RuRh3 (P6_3/mmc) was studied in DFT-HSE06, where its density of states within about 0.2 eV of the Fermi energy equals 1.079 states/eV per atom.
Within BLYP, CuO (cupric oxide) (P4_2/mmc) is found to have a density of states within about 0.2 eV of the Fermi energy of 0.553 states/eV per atom, a ⟨vF⟩ of 2.945 10⁵ m/s, a direction-averaged Drude plasma frequency of 3.493 eV, an in-plane Drude plasma frequency of 2.922 eV, a c-axis Drude plasma frequency of 4.420 eV and a direction-averaged ρλ of 13.17 10⁻¹⁶ Ω m².